First-principles data

At the DFT-r2SCAN level, Au2MgSe4 in I4_1/a, No. 88 shows a density of 7.793 g/cm³, a mean distance to the nearest neighbour of 2.520 Å, a lattice constant a of 7.019 Å, a lattice constant c of 12.70 Å and a mean distance from the Se site to its 3 nearest neighbours of 2.586 Å.

At the DFT-r2SCAN level, RbIBr2 in R-3m, No. 166 shows a density of 2.825 g/cm³, a mean distance to the nearest neighbour of 2.917 Å, a lattice constant a of 5.589 Å, a lattice constant c of 24.26 Å and a mean distance from the Rb site to its 6 nearest neighbours of 3.485 Å. In experiments on RbIBr2 (phase not stated), the density is 3.84 g/cm³.

According to DFT-r2SCAN, ZnY2Ge3 in P-6m2, No. 187 has a density of 6.215 g/cm³, a mean distance to the nearest neighbour of 2.665 Å, a lattice constant a of 4.224 Å, a lattice constant c of 7.973 Å and a mean distance from the Ge site to its 3 nearest neighbours of 2.439 Å.

According to DFT-r2SCAN, Zn7P in Fm-3m, No. 225 has a density of 6.976 g/cm³, a mean distance to the nearest neighbour of 2.740 Å, a lattice constant a of 7.749 Å and a mean distance from the Zn site to its 12 nearest neighbours of 2.740 Å.

At the DFT-r2SCAN level, NbAg3Se4 in P-43m, No. 215 shows a density of 5.094 g/cm³, a mean distance to the nearest neighbour of 2.533 Å, a lattice constant a of 6.203 Å and a mean distance from the Nb site to its 4 nearest neighbours of 2.478 Å.

At the DFT-PBEsol level, Cd3ZnMg2Se4Te2 in P1, No. 1 shows a density of 4.982 g/cm³, a mean distance to the nearest neighbour of 2.564 Å, a lattice constant a of 7.452 Å, a lattice constant b of 7.465 Å, a lattice constant c of 7.473 Å and a mean distance from Zn to its 4 nearest neighbours of 2.543 Å.

According to DFT-HSE06, LaAgCdSb2 in P3m1 has a density of 6.973 g/cm³, a mean distance to the nearest neighbour of 2.927 Å, a lattice constant a of 4.692 Å, a lattice constant c of 7.529 Å and a mean distance from the Sb site to its 7 nearest neighbours of 3.050 Å.

According to DFT-r2SCAN, HgBiOTe in C2 has a density of 9.291 g/cm³, a mean distance to the nearest neighbour of 2.467 Å, a lattice constant a of 5.775 Å, a lattice constant b of 5.749 Å, a lattice constant c of 12.20 Å and a β of the conventional cell of 102.5 °.